DFT results

hexagonal Ga1 N1 Ti2 (space group P63/mmc, No. 194) | MS2 | modulus of elasticity in shear (isotropic): 121 GPa | isotropic modulus of elasticity E: 295 GPa | orientation-averaged Poisson's ratio: 0.216 | elastic stiffness c11: 332 GPa | elastic stiffness c12: 83.5 GPa | elastic stiffness c13: 107 GPa
KTP-type KTiO(AsO4) | HSE06 hybrid DFT | static dielectric constant: 16 [experiment: static permittivity = 18]
cubic Ca1 F2 (space group Fm-3m, No. 225), on the r2SCAN+rVV10 structure | r2SCAN meta-GGA | electronic part of the relative permittivity (ε_el): 2.20 [experiment: electronic permittivity = 2.045 (fluorite)]
In1 N1 | HSEsol | electronic part of the relative permittivity (ε_el): 7.11 [experiment: electronic permittivity = 8.4 (wurtzite, 300 K)]